First-principles data

Ir on Si's site in α-quartz SiO2 (P3221) (charge -1, spin 1, about C2 symmetry) was studied in hybrid DFT (HSE06), where its spin population summed over all Ir atoms equals 1.44 electrons, its spin population summed over all O atoms equals 0.56 electrons and its spin population summed over all Si atoms equals 0.01 electrons.